When free-standing InSe monolayer with Nb at the In site is calculated with r2SCAN+rVV10, the most stable charge with Fermi level in mid gap is 0.00 e.

When an adatom of W on free-standing monolayer WSe2 (2H) under 4% biaxial tension is calculated with HSE06, the most stable charge with Fermi level in mid gap is 0.00 e, the highest stable charge is 1 e and the lowest stable charge is 0.00 e.

When carbon occupying one sulfur site in a single layer of 2H-WS$_2$ in vacuum with both in-plane lattice constants reduced by 2% is calculated with rev-vdW-DF2, the most stable charge with Fermi level in mid gap is 0.00 e.

When CH on Se's site in free-standing monolayer PdSe2 (pentagonal) is calculated with dielectric-dependent range-separated hybrid r2SCAN, the most stable charge with Fermi level in mid gap is -1 e, the highest stable charge is 1 e and the lowest stable charge is -1 e.

We ran HSE06 on Ni_Mo–H_ad complex in free-standing monolayer 2H-MoS$_2$ and found that its most stable charge with Fermi level in mid gap is 0.00 e, its highest stable charge is 1 e and its lowest stable charge is -1 e.

When Cl$_{\mathrm{i}}$ in YAG (Y$_3$Al$_5$O$_{12}$) (space group Ia-3d) (with the pure elements as reservoirs) is calculated with rev-vdW-DF2 with HSE06 band edges (remark: a lower state may be missing; the guest may have taken a host atom's site; not checked against measurements), the most stable charge with Fermi level in mid gap is 0.00 e.

We ran dielectric-dependent range-separated hybrid r2SCAN on Nb on Mo's site beside O on Se's site in free-standing monolayer 2H-MoSe2 and found that its most stable charge with Fermi level in mid gap is -1 e, its highest stable charge is 0.00 e and its lowest stable charge is -1 e.

When fluorine substituting for sulfur in a free-standing black-phosphorus-like puckered SnS monolayer is calculated with HSE06, the most stable charge with Fermi level in mid gap is 1 e, the highest stable charge is 1 e and the lowest stable charge is -1 e.

We ran dielectric-dependent range-separated hybrid r2SCAN on the adjacent Sb_B + H_ads pair in freestanding 1L h-BN and found that its most stable charge with Fermi level in mid gap is 0.00 e, its highest stable charge is 1 e and its lowest stable charge is -1 e.